## CrNi3Rh4 (space group Pmma)
r²SCAN results
nearest neighbours (Ni–Rh): 2.53 Å
nearest neighbours (Cr–Rh): 2.59 Å